{"formula": "BaBr6Cs2Sr", "sg": "P21/c, #14", "xc": "r2SCAN+rVV10", "n-type DOS effective mass [mₑ]": 0.37, "Nc at 300 K [cm⁻³]": 5.6e+18, "energy offset of the second conduction band from the first [eV]": 0.46, "hole effective mass mh* [mₑ]": 13, "valence band DOS mass [mₑ]": 13, "valence band effective density of states Nv at 300 K [cm⁻³]": 1.2e+21}
{"formula": "half-Heusler BiRhZr", "xc": "r2SCAN", "n-type DOS effective mass [mₑ]": 3.7, "Nc at 300 K [cm⁻³]": 1.8e+20, "energy offset of the second conduction band from the first [eV]": 0.36, "hole effective mass mh* [mₑ]": 0.53, "valence band DOS mass [mₑ]": 1.6, "valence band effective density of states Nv at 300 K [cm⁻³]": 5e+19}
{"formula": "CsGaHO10P3", "sg": "Pca21, #29", "xc": "r2SCAN", "n-type DOS effective mass [mₑ]": 0.51, "Nc at 300 K [cm⁻³]": 9.2e+18, "energy offset of the second conduction band from the first [eV]": 0.44, "hole effective mass mh* [mₑ]": 27, "valence band DOS mass [mₑ]": 14, "valence band effective density of states Nv at 300 K [cm⁻³]": 1.3e+21}
{"formula": "Ca2Cr2O7", "sg": "C2/m", "xc": "r2SCAN+U", "n-type DOS effective mass [mₑ]": 5.4, "Nc at 300 K [cm⁻³]": 3.1e+20, "CB1–CB2 separation within the CBM spin channel [eV]": 0.12, "hole effective mass mh* [mₑ]": 13, "valence band DOS mass [mₑ]": 11, "valence band effective density of states Nv at 300 K [cm⁻³]": 9.5e+20}
{"formula": "F3O3V2", "sg": "P1, #1", "xc": "r2SCAN+U", "n-type DOS effective mass [mₑ]": 8.1, "Nc at 300 K [cm⁻³]": 5.7e+20, "CB1–CB2 separation within the CBM spin channel [eV]": 0.01, "valence band DOS mass [mₑ]": 19, "valence band effective density of states Nv at 300 K [cm⁻³]": 2.1e+21, "splitting between the top valence band and the next same-spin band [eV]": 0.11}
{"formula": "AgCeCl6", "sg": "C2/m, #12", "xc": "r2SCAN+rVV10", "n-type DOS effective mass [mₑ]": 7.1, "Nc at 300 K [cm⁻³]": 4.7e+20, "CB1–CB2 separation within the CBM spin channel [eV]": 0.55, "hole effective mass mh* [mₑ]": 3.9, "valence band DOS mass [mₑ]": 4.4, "valence band effective density of states Nv at 300 K [cm⁻³]": 2.3e+20}
{"formula": "AgBrI", "sg": "P-1, #2", "xc": "r2SCAN+rVV10", "n-type DOS effective mass [mₑ]": 1.2, "Nc at 300 K [cm⁻³]": 3.4e+19, "energy offset of the second conduction band from the first [eV]": 2.23, "hole effective mass mh* [mₑ]": 0.74, "valence band DOS mass [mₑ]": 2.0, "valence band effective density of states Nv at 300 K [cm⁻³]": 6.8e+19}
{"formula": "I2K4O9", "sg": "P63/mmc, #194", "xc": "r2SCAN", "n-type DOS effective mass [mₑ]": 0.73, "Nc at 300 K [cm⁻³]": 1.6e+19, "energy offset of the second conduction band from the first [eV]": 0.21, "hole effective mass mh* [mₑ]": 6.9, "valence band DOS mass [mₑ]": 6.0, "valence band effective density of states Nv at 300 K [cm⁻³]": 3.7e+20}